Calculated properties

compound	space group	method	remark	mean atomic volume [Å3/atom]
GeHf<sub>2</sub>O<sub>8</sub>Si	I-4	r²SCAN+rVV10	-	10.0
HfS<sub>2</sub>Si<sub>2</sub>Zr	Imma	PET-OMat-S+D3(BJ) (machine-learned potential)	-	16.4
MoO<sub>9</sub>W<sub>2</sub>	Cmmm	PET-OMAD-S (machine-learned potential)	-	13.7
Na<sub>2</sub>NbO<sub>6</sub>Ta	Fm-3m	DFT-PBEsol	-	12.2
CInNZr	P4/mmm	DFT-PBE	-	13.2
Al4AsPSb2	Cm	revPBE+D3	-	25.5
GeSeSnTe	Cm	DFT (LDA)	-	26.3
AlIn	P4/mmm	DFT-r2SCAN	-	21.3
Ge<sub>6</sub>HfTa<sub>2</sub>	C222	SevenNet-l3i5 (machine-learned potential)	-	16.9
HfZrO4	Pc	SevenNet-0 (machine-learned potential)	-	11.9
BaO<sub>6</sub>PbTi<sub>2</sub>	I4mm	DFT-PBE	doubtful: it relaxed to a cell whose proportions differ from the given one's by over 8%	14.0
BaPb<sub>4</sub>Sr<sub>3</sub>	Cm	PET-OMat-S (machine-learned potential)	-	39.0